Simulation summary

At the DFT (PBEsol) level, tetragonal Au2SiTe4Zn in No. 82 shows a stiffness matrix element C44 of 27.78 GPa, a Poisson's ratio (Voigt–Reuss–Hill average) of 0.340, a v_L (polycrystal) of 3.426 km s⁻¹, a shear sound speed (polycrystalline) of 1.685 km s⁻¹ and a θ_D from elastic constants of 184.3 K.
At the SCAN level, cubic LaPdPtY in No. 216 shows a ΔH_f of -1.11 eV/atom.
At the B3LYP level, monoclinic As4Nb3Ta in No. 5 shows an enthalpy of mixing ΔH_mix from the I41md end members TaAs and NbAs of -1.610 meV per atom.
According to PET-OMat-S (machine-learned potential), Y3As2Bi in P-3m1 has a ΔH_f of -1.32 eV/atom.
Measurements on unstrained AlN (P63mc) find an electron mobility of 426 cm²/(V s). Measurements on unstrained AlN (wurtzite, P63mc) find a hole mobility of 14 cm²/(V s) (highest value). At the PBEsol on HSE06 bands + spin-orbit coupling level, cubic AlN in No. 216 (+3.38% shear, axes [110] and [001]) shows an isotropically averaged electron mobility μ_e at 300 K of 614.8 cm² V⁻¹ s⁻¹ and a μ_h (300 K, directional average) of 55.19 cm² V⁻¹ s⁻¹.
According to DFT (r2SCAN), monoclinic As2Au2Ba in No. 11 has an incompressibility of 76 GPa.
At the DFT (PBEsol) level, tetragonal MgPd6Ta in No. 123 shows a density of states within about 0.2 eV of the Fermi energy of 0.453 states/eV per atom, a modulus of rigidity (Hill average) of 82.92 GPa, a Young's modulus (Voigt–Reuss–Hill average) of 216.2 GPa, a stiffness matrix element C11 of 259.9 GPa, a stiffness matrix element C12 of 153.1 GPa and a stiffness matrix element C13 of 145.7 GPa.
According to DFT (PBEsol), CsCaP in P4/nmm (-1% biaxial strain in the (001) plane) has an E(ε) − E(0) of 0.970 meV per atom and a direction-averaged in-plane stress σ_ip (positive for tension) of -0.469 GPa.